Simulation summary

Compound  Space group  Functional  Average linear coefficient of thermal expansion (CTE) at 1000 K [ppm/°C]  Average linear coefficient of thermal expansion (CTE) at 1300 K [ppm/°C]
ordered Cd0.5Zn0.5Te  No. 115  r²SCAN+rVV10  7.5  7.5